Hf4NiGa (space group P4/mcc) / r²SCAN / formation energy: -0.4 eV/atom
BeCu2GeS4 (space group I-4) / r²SCAN / formation energy: -0.6 eV/atom
La3Ag3Si2Ge (space group P-62m) / PET-OMat-S (machine-learned potential) / formation energy: -0.6 eV/atom
Cu2CoSn (space group F-43m) / SevenNet-0 (machine-learned potential) / formation energy: 0.1 eV/atom
Ni2Cu7 (space group Immm) / r²SCAN / formation energy: 0.0 eV/atom
Hf3Pt (space group Pm-3n) / PET-OMat-S (machine-learned potential) / formation energy: -0.5 eV/atom
In3Al2BP6 (space group P3m1) / r²SCAN / formation energy: -0.3 eV/atom
ordered In0.5Ga0.375Al0.125P (space group P-4m2) / r²SCAN / formation energy: -0.4 eV/atom
ScZrTaO6 (space group P4_2nm) / mBEEF (remark: doubtful: it includes the strain energy of another functional's geometry) / formation energy: -3.5 eV/atom
IrCo5Ni4 (space group P3m1) / TM (remark: doubtful: it includes the strain energy of another functional's geometry) / formation energy: 0.1 eV/atom
BaSrYNbO6 (space group I-4) / HSE06 / formation energy: -3.3 eV/atom
ScAuAg (space group I4mm) / r²SCAN / formation energy: -0.6 eV/atom